The ligand transfer F* + PCl3 → Cl* + PFCl2, which hands Cl to a top Si atom (originally bonded to 3 O and 1 F) on α-cristobalite SiO2(101) with 4.9 F per nm² (1.63 nm² cell) was studied in rev-vdW-DF2//r2SCAN+rVV10 (remark: not checked against measurements), where its adsorption energy before reaction (negative if bound) equals -0.28 eV, its reaction energy ΔE = E(separated products) − E(separated reactants) equals 0.23 eV, its final-state energy before desorption, relative to the separated reactants equals 0.05 eV and its ΔE_des of the gaseous product equals 0.18 eV.
SiH2Cl2(ads) → SiHCl2(ads) + H(ads) on Mo3Si(110) (Si termination, F precoverage 14.8 nm⁻²) (cell cross-section 1.35 nm^2) was studied in rev-vdW-DF2 (remark: this method missed its lab check on clean surfaces' barriers; the surface itself rearranges; the layer rearranges into a lower form than its reference; it may split as it lands; the layer has a lower arrangement that the search missed; counts from the reactant's rearranged layer; may include a further rebuilding of the surface), where its activation energy (Ea) relative to the adsorbed reactant state equals 1.47 eV.
a single Mo adatom at a B step (with a triangular microfacet) of fcc Co(111) was studied in transition-state theory on r2SCAN+rVV10 with RPBE's prefactor (remark: this method missed its lab check on barriers; the adatom is metastable, as it's lower once it enters or rearranges the surface; functionals disagree on its spin), where its adatom jump rate per path on the terrace at 25 °C equals 5.9e+08 s⁻¹, its adatom jump rate per path on the terrace at 100 °C equals 3.3e+09 s⁻¹, its adatom jump rate per path on the terrace at 250 °C equals 2.4e+10 s⁻¹ and its adatom jump rate per path on the terrace at 400 °C equals 7e+10 s⁻¹.
The reaction WF6 → WF5* + F* (dissociative adsorption) on clean GaAs(110) (periodic surface cell, 1.35 nm²) was studied in rev-vdW-DF2//r2SCAN+rVV10 (remark: r2SCAN+rVV10 missed its lab check on barriers), where its activation energy from the adsorbed state equals 0.69 eV, its apparent activation energy (TS relative to the separated reactants) equals 0.39 eV, its reverse barrier equals 0.60 eV and its overall barrier height, largest energy difference between any state and a later, higher one equals 0.69 eV.